formula  symmetry  functional  result
Cs3S5  P1, no. 1  r2SCAN+rVV10  calculated bandgap energy 1.67 eV
threefold-coordinated oxygen vacancy adjacent to two Ti atoms in HfO2 at Δμ(O) = −4.15 eV  -  VASP (PBEsol, Makov-Payne)  trap depth Et for the first electron 1.61 eV; ionic relaxation energy for the first excess electron 0.711 eV; binding energy E_bind 0.939 eV
As/H/P-terminated Si(111) surface (1/3 coverage each) at a strain of +0.7%  -  DFT-PBEsol  grafting energy -0.0978 eV per site
Cu2SiTe3  Cc, no. 9  DFT-r2SCAN  volume per atom 26.0 Å³ per atom